DFT results

[TASK] Bi2Se3O10 (space group C2/c, no. 15), As_Se (3-fold site), 1/6 substitution: theoretical largest spacing between adjacent energy levels near the Fermi level = 2.955 eV, theoretical ε(lowest unoccupied) − ε(highest occupied) = 1.470 eV